| compound | space group | functional | result |
|---|---|---|---|
| C32H20Co2N2O8 | No. 12 | r²SCAN+rVV10 | exfoliation energy 12.9 meV/Å²; exfoliation energy per atom 13 meV/atom; single-layer ionization energy (IE) 4.32 eV; electron affinity (EA) of a single layer 2.73 eV |
| PuHBrCl | R3m | r²SCAN+rVV10 | exfoliation energy 13.6 meV/Å²; exfoliation energy per atom 45 meV/atom; vacuum potential jump across the isolated layer 0.20 eV; layer thickness between outermost atomic planes 3.71 angstrom |
| PtTi2Se6 | C2/m | r²SCAN+rVV10 | exfoliation energy 19.6 meV/Å²; exfoliation energy per atom 71 meV/atom; exfoliation energy from a more stable stacking 20.9 meV/Å² |
| VO(SeO3)·H2O | No. 2 | r²SCAN+U+rVV10 | exfoliation energy 31.8 meV/Å²; exfoliation energy per atom 68 meV/atom; exfoliation energy of the unrelaxed monolayer 47.7 meV/Å²; single-layer ionization energy (IE) 5.56 eV |
| CrSb3S8 | No. 166 | r²SCAN+rVV10 | exfoliation energy 18.0 meV/Å²; exfoliation energy per atom 68 meV/atom; N(E_F) of the monolayer 0.29 per eV per atom; work function of the layer 5.51 eV; net magnetisation M of the isolated layer 1.95 μB per formula unit |
| SbTe2Se6 | No. 12 | r²SCAN+rVV10 | exfoliation energy 20.0 meV/Å²; exfoliation energy per atom 88 meV/atom; exfoliation energy from a more stable stacking 20.6 meV/Å²; N(E_F) of the monolayer 0.23 per eV per atom; work function of the layer 5.44 eV |
| TiBiAsO5 | No. 2 | r²SCAN+rVV10 | exfoliation energy 18.8 meV/Å²; exfoliation energy per atom 38 meV/atom; single-layer ionization energy (IE) 6.28 eV |
| Sr2(CN2)I2 | C2/m | r²SCAN+rVV10 | exfoliation energy 11.3 meV/Å²; exfoliation energy per atom 35 meV/atom; single-layer ionization energy (IE) 6.88 eV |
| ZrSnSeS3 | Pmn21 | r²SCAN+rVV10 | exfoliation energy 16.5 meV/Å²; exfoliation energy per atom 66 meV/atom; vacuum potential jump across the isolated layer 0.06 eV |
| RhInF6 | No. 12 | r²SCAN+rVV10 | exfoliation energy 21.0 meV/Å²; exfoliation energy per atom 67 meV/atom; single-layer ionization energy (IE) 7.60 eV; electron affinity (EA) of a single layer 5.43 eV |
| molybdenum(IV) telluride | No. 187 | r²SCAN+rVV10 | exfoliation energy 13.7 meV/Å²; exfoliation energy per atom 50 meV/atom; exfoliation energy from a more stable stacking 22.1 meV/Å²; single-layer ionization energy (IE) 5.07 eV |
| AgBa2 | No. 139 | r²SCAN+rVV10 | exfoliation energy 50.2 meV/Å²; exfoliation energy per atom 281 meV/atom; N(E_F) of the monolayer 0.97 per eV per atom; work function of the layer 2.92 eV; net magnetisation M of the isolated layer 1.05 μB per formula unit |
| NbSeS | No. 164 | r²SCAN+rVV10 | exfoliation energy 23.0 meV/Å²; exfoliation energy per atom 77 meV/atom; exfoliation energy from a more stable stacking 23.3 meV/Å²; N(E_F) of the monolayer 0.45 per eV per atom; vacuum potential jump across the isolated layer 0.25 eV |
| PtSrBa | No. 12 | r²SCAN+rVV10 | exfoliation energy 36.3 meV/Å²; exfoliation energy per atom 207 meV/atom; N(E_F) of the monolayer 0.86 per eV per atom; work function of the layer 2.64 eV; net magnetisation M of the isolated layer 0.24 μB per formula unit |
| Y3SBr7 | No. 156 | r²SCAN+rVV10 | exfoliation energy 11.2 meV/Å²; exfoliation energy per atom 58 meV/atom; vacuum potential jump across the isolated layer 0.21 eV; layer thickness between outermost atomic planes 3.15 angstrom |
| C5H6O7U | No. 4 | r²SCAN+rVV10 | exfoliation energy 11.1 meV/Å²; exfoliation energy per atom 24 meV/atom; exfoliation energy of the unrelaxed monolayer 13.5 meV/Å²; single-layer ionization energy (IE) 7.60 eV |